DFT results

formula & case & functional & remark & result \\
\hline
sinoite (Si$_{2}$N$_{2}$O) & P$_\text{Si}$-P$_\text{Si}$ pair, charge +1, spin 1/2, about C1 symmetry, nucleus: P with 1 O at 1.50 Å and 3 N at 1.66 Å, part of the defect, 3.44 Å from the atom with the most spin & r2SCAN on HSE06 geometries & this charge is never the stable one & net spin on the atom (in its Voronoi cell) 0.014 electrons \\
Ga dangling bond with three N back-bonds plus an added H atom near the interface between Si$_{3}$N$_{4}$ and the polar faces of Al$_{0.25}$Ga$_{0.75}$N & 0.6 Å from interface 1 on the Al$_{0.25}$Ga$_{0.75}$N side, metal-face Al$_{0.25}$Ga$_{0.75}$N(0001) in contact with Si$_{3}$N$_{4}$ & DFT (r2SCAN) & one site in one model; a lower structure may be missing; a form with H as a separate proton is probably lower; not checked against measurements & binding energy (positive if bound) relative to interstitial H 5.8 Å into the Al0.25Ga0.75N (Fermi level at the VBM of Al0.25Ga0.75N) -2.09 eV \\